First-principles data

Calculations on HfS2:Ta (space group P-3m1) with Ta substituting 4.17% of Hf, [Ta_Hf] = 6.2×10²⁰ cm⁻³ (bulk layered crystal, periodic array of neutral dopants, at the undoped r2SCAN+rVV10 lattice, a competing form, site symmetry 2/m) with r²SCAN+rVV10 (remark: not checked against measurements) yield an energy above the ground-state defect configuration with -3m site symmetry of -0.01 eV, a ⟨d_NN⟩ around Ta of 2.492 angstrom, a shortest Ta nearest-neighbor distance of 2.467 angstrom, a largest first-shell Ta–neighbor separation of 2.504 angstrom, a Ta off-center displacement of 0.00 angstrom and a magnetic moment per dopant atom of 0.99 Bohr magnetons.